Simulation summary

Crystal; Space group; Theory; Heat of formation [eV/atom]
cubic CuLaO3; -; hybrid DFT (HSE06); -1.97
Ta10Ge6Si; P-31m; DFT (r2SCAN); -0.37
Al2GdLaO6; R32; DFT (r2SCAN); -3.58
ZnIn2S4; I-4; r2SCAN+rVV10; -0.81